{"formula": "AgCuZnSiSe4", "sg": "No. 82", "xc": "HSE", "calculated direct band gap [eV]": 1.890}
{"formula": "ordered In0.5Ga0.5Se", "sg": "No. 156", "case": "[11-20], [0001] shear strain component = +4.5%", "xc": "vdW-DF", "total energy per atom referenced to zero strain [meV/atom]": 0.874, "shearing stress (τ) [GPa]": 0.187}
{"formula": "Cs2CaCd2Te4", "sg": "No. 12", "xc": "r²SCAN", "calculated energy gap [eV]": 1.96}
{"formula": "ordered Ga0.5Al1.5NBi", "sg": "No. 35", "xc": "MACE-MPA-0 (machine-learned potential)", "remark": "doubtful: it relaxed to a cell whose proportions differ from the given one's by over 8%", "volume [Å^3/atom]": 20.0}
{"formula": "BaMnAs", "sg": "No. 129", "xc": "HSEsol", "remark": "doubtful: it relaxed to a cell whose proportions differ from the given one's by over 8%", "lowest optical phonon frequency at Γ (imaginary shown as negative) [1/cm]": 58.61}
{"formula": "BaPdSi2", "sg": "No. 166", "xc": "HSE", "calculated energy gap [eV]": 0.00}
{"formula": "La2PdZnAs2O2", "sg": "No. 115", "case": "+0.8% [100] uniaxial strain", "xc": "HSE", "calculated energy gap [eV]": 0.00}
{"formula": "Ca2AuNi2", "sg": "No. 71", "case": "at the lattice parameters of Ca2RhNi2", "xc": "AM05", "density of electronic states g(E) within roughly 0.2 eV on either side of the Fermi level [states/eV per atom]": 0.564}